First-principles data

Compound, Symmetry, Case, Theory, Remark, Theoretical Eg (direct) [eV]
ScGe2SbTe5, P3m1, -1.6% biaxial strain parallel to (0001), B3LYP, "doubtful: the step to a band edge, which was taken from another method's bands, may not hold here", 1.145
GeSi2N4, Pm, -0.75% biaxial strain parallel to (010), GFN1-xTB (tight binding), -, 4.389
Bi3Sb3SeS2Te6, -, "free-standing 2D crystal, both in-plane lattice constants changed by -0.8%", LDA, -, 0.969
Mg3PSb, P3m1, P = 4 GPa, PBE0@PBE, -, 2.130